[r2SCAN] monoclinic AlGa3PAs3 (Pc, No. 7): lattice parameter a = 6.895 Å, cell parameter along the b axis = 6.894 Å, c-axis lattice parameter = 6.893 Å
[r2SCAN] rhombohedral Ga3In4P6As (R3m, No. 160), B at the Ga position (B_Ga) (site 1 of 3), sublattice concentration 1/9: lattice parameter a = 4.025 Å, c-axis lattice parameter = 69.58 Å, average of the 4 shortest interatomic distances from the doping site = 2.138 Å, volumetric strain based on volume per atom = -2.020 %
[r2SCAN+rVV10] monoclinic Bi2PbTe4 (C2/m, No. 12): lattice parameter a = 7.708 Å, cell parameter along the b axis = 4.447 Å, c-axis lattice parameter = 14.50 Å, ρ_calc = 7.707 g/cm3, average nearest-neighbor distance = 3.135 Å, average nearest-neighbor distance around Te (CN = 3) = 3.148 Å [experiment: Bi2PbTe4 (trigonal, R-3m): density = 7.93 g/cm³ (X-ray density)]
[r2SCAN] monoclinic Ga2Cu2STe3 (C2, No. 5), Pb at the Cu position (Pb_Cu), sublattice concentration 1/8: lattice parameter a = 13.11 Å, cell parameter along the b axis = 6.009 Å, c-axis lattice parameter = 5.819 Å, avg. dopant–NN distance = 2.882 Å, volumetric strain based on volume per atom = 3.890 %
[HSE06] tetragonal Au2BaO2 (I4_1/amd, No. 141): lattice parameter a = 6.074 Å, c-axis lattice parameter = 10.49 Å
[r2SCAN] CrB-type NbB, Zn at the Nb position (Zn_Nb), sublattice concentration 1/14: lattice parameter a = 3.306 Å, cell parameter along the b axis = 8.741 Å, c-axis lattice parameter = 3.144 Å, average of the 7 shortest interatomic distances from the doping site = 2.476 Å, volumetric strain based on volume per atom = -0.542 %
[r2SCAN] tetragonal ordered Sn0.1Si0.9 (I-4, No. 82): lattice parameter a = 8.761 Å, c-axis lattice parameter = 5.550 Å
[r2SCAN] trigonal Al5GaAs2Sb4 (P3m1, No. 156), Zn at the Ga position (Zn_Ga), sublattice concentration 1/4: lattice parameter a = 4.223 Å, c-axis lattice parameter = 21.00 Å, average of the 4 shortest interatomic distances from the doping site = 2.599 Å, volumetric strain based on volume per atom = -0.296 %